Calculated properties

[r²SCAN] LiRh3Si2 [P-3m1]: E_f = -0.87 eV atom⁻¹
[r²SCAN] cubic MgRh2Ge [Fm-3m, no. 225]: E_f = -0.64 eV atom⁻¹
[r²SCAN] trigonal KBiHgF6 [P-31c, no. 163]: E_f = -2.31 eV atom⁻¹
[r2SCAN+rVV10] monoclinic SbF5 [C2/c, no. 15]: E_f = -2.43 eV atom⁻¹
[r2SCAN+rVV10] orthorhombic Ag3RuBr8 [C222, no. 21]: E_f = -0.36 eV atom⁻¹
[r²SCAN] tetragonal Pt4Au5 [I4/mmm, no. 139]: E_f = 0.04 eV atom⁻¹
[r2SCAN+rVV10] triclinic C20H20F6O4PS8 [P-1, no. 2]: E_f = -0.42 eV atom⁻¹
[r²SCAN] triclinic Ga3V8Mo4S24 [P1, no. 1]: E_f = -1.07 eV atom⁻¹
[r2SCAN+rVV10] Ce2USe4 [I-42d]: E_f = -1.99 eV atom⁻¹
[r²SCAN] orthorhombic Ca3Ni2Si3 [Cmcm, no. 63]: E_f = -0.53 eV atom⁻¹
[r2SCAN+rVV10] triclinic C12H10ClN3O4 [P-1, no. 2]: E_f = -0.21 eV atom⁻¹
[r2SCAN+U] rhombohedral PbBi2NiO6 [R3, no. 146]: E_f = -1.21 eV atom⁻¹